| compound | symmetry | case | experimental value | functional | total magnetic moment per atom [μ_B/atom] |
|---|---|---|---|---|---|
| FeNbO3 | R-3 | - | - | HSE06 hybrid DFT | 0.60 |
| MnIr2Ge | Fm-3m | - | - | rSCAN | 1.25 |
| KCdCrBr6 | P312 | - | - | SCAN | 0.33 |
| rhombohedral bismuth ferrite | R3c | -1% biaxial strain in the (11-20) plane | BiFeO3 (perovskite): saturation moment per atom = 0.01 μB (in a saturating field, 5 K, weak ferromagnetism of canted antiferromagnet, epitaxial film, SQUID magnetometry) | HISS | 0.00 |